We ran SCAN on trigonal Cs$_{26}$Al$_2$P$_6$Te$_7$ (P-3) and found that its volume is 47.1 Å^3/atom.
We ran GGA-PBEsol on cubic intermetallic Mo$_2$MnGa (Fm-3m) and found that its largest atom-resolved magnetic moment is 1.49 Bohr magnetons, its net magnetization is 0.00 T, its unsigned degree of spin polarisation at E$_F$ is 0.00 % and its ferromagnetic stabilization energy relative to the lowest competing magnetic order is -15 meV per magnetic atom.
When orthorhombic bismuth cobalt oxide (Bi$_2$Co$_2$O$_5$) (Pba2) is calculated with r2SCAN+U+rVV10, the volume is 13.3 Å^3/atom.
We ran r²SCAN on β-KrF$_2$ and found that its net magnetic moment μ is 0.00 μ_B/atom.
When orthorhombic copper cobalt oxide (Cu$_2$Co$_2$O$_3$) (Amm2) is calculated with r2SCAN+U, the bulk modulus is 120 GPa.
We ran r2SCAN+rVV10 on Sn3Sb2Te6 (Cmcm) and found that its ΔE$_f$ is -0.18 eV/atom.
We ran r²SCAN on half-Heusler MgCuSb(331) surface (F-43m) and found that its surface energy per unit area is 0.94 J/m^2.
When monoclinic Sb$_3$S$_4$ (P2$_1$/m) is calculated with r2SCAN+rVV10, the theoretical minimum direct energy gap is 0.68 eV.
When Co7Zn (Fm-3m) is calculated with r²SCAN, the net magnetic moment μ is 1.56 μ_B/atom.
When monoclinic indium vanadium oxide (InVO$_4$) (P2$_1$/m) is calculated with DD-RSH-CAM with spin-orbit coupling, the theoretical E$_{gap}$ is 3.67 eV.
We ran HSE on orthorhombic silver mercury bromide (AgHgBr$_3$) (Pmn2$_1$) and found that its theoretical E$_{gap}$ is 1.93 eV.
We ran r2SCAN+D4 on tetragonal Cd$_2$SeI$_2$ (I-4m2) and found that its ΔE$_f$ is -0.72 eV/atom.
When orthorhombic Ba$_3$Ti$_3$H$_2$O$_6$ (Cmcm) is calculated with r²SCAN, the volume is 14.6 Å^3/atom.
When rhombohedral Ba$_5$Sb$_2$Te$_4$ (R-3m) is calculated with optB86b-vdW, the volume is 41.0 Å^3/atom.
We ran r²SCAN on tetragonal AuIn$_2$AsTe$_2$ (I-42m) and found that its shear modulus of elasticity is 11 GPa and its elastic modulus is 29 GPa.
When hexagonal Cr$_4$GaC$_2$As (P6$_3$/mmc) is calculated with r²SCAN, the shear modulus of elasticity is 91 GPa and the elastic modulus is 227 GPa.
We ran r²SCAN on SnSi6 (P63/mmc) and found that its mass density is 3.28 g/cm3, its energy above the convex hull of competing phases is 211 meV atom⁻¹, its cohesive energy (E$_{coh}$) is 4.26 eV/atom and its total DOS at the Fermi energy is 0.09 per eV per atom.
When monoclinic lithium telluride (Li$_3$Te$_2$) (C2) is calculated with r²SCAN, the ΔE$_f$ is -1.04 eV/atom.
We ran r²SCAN on Fe2Pt5Al (P4/mmm) and found that its ΔE$_f$ is -0.50 eV/atom.
When orthorhombic barium cobalt arsenide (Ba$_2$CoAs$_2$) (Ibam) is calculated with HSE, the theoretical E$_{gap}$ is 1.39 eV.
When monoclinic titanium manganese tin hydride (Ti$_{11}$Mn$_8$SnH$_8$) (C2/m) (double counting: fixed, bands: r2scan, kelvin: 600) is calculated with r2SCAN+DMFT at 600 K with a fixed double counting, paramagnetic, the DMFT spectral gap in the paramagnetic state is 0.0 eV, the largest long-lived local moment of the paramagnet along a single axis from dynamical mean-field theory is 0.93 Bohr magnetons and the largest DMFT instantaneous local moment m$_{inst}$ along the spin quantisation axis is 2.16 Bohr magnetons.
When cubic intermetallic Mn$_2$CuIn (F-43m) is calculated with r²SCAN, the mass density is 7.72 g/cm3, the energy above the convex hull of competing phases is 69 meV atom⁻¹, the cohesive energy (E$_{coh}$) is 3.21 eV/atom and the total DOS at the Fermi energy is 0.47 per eV per atom.
When cubic iron cobalt boride (FeCo$_{10}$B$_3$) (Fm-3m) is calculated with r2SCAN+DMFT at 600 K with a fixed double counting, the smaller of the magnetic-ion shares of the valence and conduction band edge states in DMFT, taken as 0 when no gap exists or a wide band sets it is 0.00 % and the mean persistent Fe moment (DMFT) is 2.36 Bohr magnetons.
We ran r²SCAN on a TmB12C2(0 1 1) slab (Immm, No. 71) and found that its surface energy per unit area is 1.78 J/m^2.
We ran r²SCAN on cubic Na$_3$PSe$_4$(110) surface (I-43m) and found that its surface energy per unit area is 0.28 J/m^2.
We ran r2SCAN+rVV10 on hexagonal gallium iodide (GaI$_3$) (P6$_3$22) (non-spin-polarized) and found that its ΔE$_f$ is -0.42 eV/atom. In the lab, GaI3 (phase not stated) shows a formation enthalpy of -238.9 kJ/mol (298 K).
When CoAu2Te5 (P-1) is calculated with r2SCAN+rVV10 (remark: the magnetic order is undecided), the net magnetic moment μ is 0.01 μ_B/atom.
When hexagonal magnesium scandium nitride (Mg$_3$ScN$_3$) (P6$_3$/mmc) is calculated with r²SCAN, the ΔE$_f$ is -1.19 eV/atom.
When monoclinic Li$_3$Mo$_4$O$_5$N$_3$ (C2/m) is calculated with r2SCANh, the ΔE$_f$ is -1.64 eV/atom.
When rhombohedral manganese tungsten oxide (Mn$_6$WO$_{12}$) (R-3) is calculated with r²SCAN, the ΔE$_f$ is -2.08 eV/atom.
When monoclinic sodium tantalum tungsten nitride (NaTaWN$_4$) (Pm) is calculated with r²SCAN, the mass density is 7.85 g/cm3, the energy above the convex hull of competing phases is 58 meV atom⁻¹ and the cohesive energy (E$_{coh}$) is 5.95 eV/atom.
When orthorhombic MgGe$_2$Se$_5$ (Pnma) is calculated with r2SCAN+rVV10, the ΔE$_f$ is -0.57 eV/atom.